dimerized Si(100) (2×1) with a monolayer of H, one on each dimer atom, surface Si atom (bonded to 3 Si, and to Si of the adsorbate; level with the adsorbate-free surface's top heavy atom) beside the adsorbed product of the step Si-H* + SiPh(OMe)3 → Si-SiPh(OMe)2* + MeOH, surface coverage 0.85 nm⁻² / r²SCAN+rVV10 (remark: the product may have lower forms) / shortest bond length Si-Si 2.36 Å / longest bond length Si-Si 2.41 Å / bond length Si-Si (to the adsorbate) 2.35 Å